spinel MnTi2O4 was studied in DFT (r2SCAN), where its theoretical k-mesh bandgap (can be wider than the actual bandgap, values under 0.1 eV given as 0) equals 0.00 eV.
Within PBE+U, VRu2O6 (#15) is found to have a theoretical k-mesh bandgap (can be wider than the actual bandgap, values under 0.1 eV given as 0) of 0.00 eV.
Within PBE+U, La3Mn2O7 (#63) is found to have a theoretical k-mesh bandgap (can be wider than the actual bandgap, values under 0.1 eV given as 0) of 0.00 eV.
Within PBE+U, Ca3InCoO6 (#167) is found to have a theoretical k-mesh bandgap (can be wider than the actual bandgap, values under 0.1 eV given as 0) of 2.65 eV.
Sm3VSb5 (#193) was studied in DFT (PBE) (remark: 4f levels left out), where its theoretical k-mesh bandgap (can be wider than the actual bandgap, values under 0.1 eV given as 0) equals 0.00 eV.
Within DFT (PBE), PrCr3B3 (#194) (remark: 4f levels left out) is found to have a theoretical k-mesh bandgap (can be wider than the actual bandgap, values under 0.1 eV given as 0) of 0.00 eV.
CoTiVO4 (#74) was studied in PBE+U, where its theoretical k-mesh bandgap (can be wider than the actual bandgap, values under 0.1 eV given as 0) equals 0.00 eV.
Tl2AuCoF6 (#2) was studied in DFT (r2SCAN), where its theoretical k-mesh bandgap (can be wider than the actual bandgap, values under 0.1 eV given as 0) equals 0.00 eV.
Gd2Ru2O7 (I41/amd) was studied in PBE+U, where its theoretical k-mesh bandgap (can be wider than the actual bandgap, values under 0.1 eV given as 0) equals 0.00 eV.
Within DFT (PBE), Pr2MnGe2 (P4/mbm) (remark: 4f levels left out) is found to have a theoretical k-mesh bandgap (can be wider than the actual bandgap, values under 0.1 eV given as 0) of 0.00 eV.
Na2Mn2B2O7 (#9) was studied in PBE+U, where its theoretical k-mesh bandgap (can be wider than the actual bandgap, values under 0.1 eV given as 0) equals 0.82 eV.
Within DFT (r2SCAN), AgCoVF6 (#35) is found to have a theoretical k-mesh bandgap (can be wider than the actual bandgap, values under 0.1 eV given as 0) of 0.00 eV.
Within PBE+U, EuMgF4 (Cmcm) is found to have a theoretical k-mesh bandgap (can be wider than the actual bandgap, values under 0.1 eV given as 0) of 2.49 eV.
SrFeNiO4 (#8) was studied in DFT (r2SCAN), where its theoretical k-mesh bandgap (can be wider than the actual bandgap, values under 0.1 eV given as 0) equals 1.23 eV.
Within PBE+U, Li4Fe3CoO8 (#12) is found to have a theoretical k-mesh bandgap (can be wider than the actual bandgap, values under 0.1 eV given as 0) of 1.86 eV.
Ca2LaMn3O7 (#47) was studied in PBE+U, where its theoretical k-mesh bandgap (can be wider than the actual bandgap, values under 0.1 eV given as 0) equals 0.00 eV.
Within DFT (r2SCAN), K2Ni2O3F2 (#12) is found to have a theoretical k-mesh bandgap (can be wider than the actual bandgap, values under 0.1 eV given as 0) of 0.90 eV.
Within DFT (r2SCAN), Ba3RhCrO6 (#167) is found to have a theoretical k-mesh bandgap (can be wider than the actual bandgap, values under 0.1 eV given as 0) of 1.90 eV.
Within DFT (r2SCAN), CsCoTlF6 (#74) is found to have a theoretical k-mesh bandgap (can be wider than the actual bandgap, values under 0.1 eV given as 0) of 0.43 eV.
RbMnF5 (#26) was studied in PBE+U, where its theoretical k-mesh bandgap (can be wider than the actual bandgap, values under 0.1 eV given as 0) equals 2.31 eV.
Within DFT (PBE), Dy3Cr6Zn2 (#121) (remark: 4f levels left out) is found to have a theoretical k-mesh bandgap (can be wider than the actual bandgap, values under 0.1 eV given as 0) of 0.00 eV.
Within DFT (r2SCAN), RbMnAlF6 (#74) is found to have a theoretical k-mesh bandgap (can be wider than the actual bandgap, values under 0.1 eV given as 0) of 3.60 eV.
HgCrV3O10 (C2/m) was studied in PBE+U, where its theoretical k-mesh bandgap (can be wider than the actual bandgap, values under 0.1 eV given as 0) equals 0.26 eV.
Within PBE+U, Gd3Al2Sb3P6 (#217) is found to have a theoretical k-mesh bandgap (can be wider than the actual bandgap, values under 0.1 eV given as 0) of 0.00 eV.
Within PBE+U, normal spinel MnGa2O4 is found to have a theoretical k-mesh bandgap (can be wider than the actual bandgap, values under 0.1 eV given as 0) of 1.74 eV.
Within PBE+U, Li7Cr5O12 (#12) is found to have a theoretical k-mesh bandgap (can be wider than the actual bandgap, values under 0.1 eV given as 0) of 0.92 eV.
NaCoTaO4 (#95) was studied in DFT (r2SCAN), where its theoretical k-mesh bandgap (can be wider than the actual bandgap, values under 0.1 eV given as 0) equals 2.01 eV.
Within DFT (PBE), Hf3Cr2Sn6 (#59) is found to have a theoretical k-mesh bandgap (can be wider than the actual bandgap, values under 0.1 eV given as 0) of 0.00 eV.
Within PBE+U, Rb2CrMo3O12 (#166) is found to have a theoretical k-mesh bandgap (can be wider than the actual bandgap, values under 0.1 eV given as 0) of 0.89 eV.
Within DFT (r2SCAN), RuCr2O6 (P42/mnm) is found to have a theoretical k-mesh bandgap (can be wider than the actual bandgap, values under 0.1 eV given as 0) of 0.00 eV.
CaBi2V2O9 (#41) was studied in PBE+U, where its theoretical k-mesh bandgap (can be wider than the actual bandgap, values under 0.1 eV given as 0) equals 2.05 eV.
Zr8FeCo3 (#21) was studied in DFT (PBE), where its theoretical k-mesh bandgap (can be wider than the actual bandgap, values under 0.1 eV given as 0) equals 0.00 eV.